Computed values

- CNH₂* dissociation to CNH* + H* at the (101̄1) surface of ruthenium: r²SCAN+rVV10//rev-vdW-DF2 (remark: not checked against measurements) ΔrE for separately adsorbed species -0.29 eV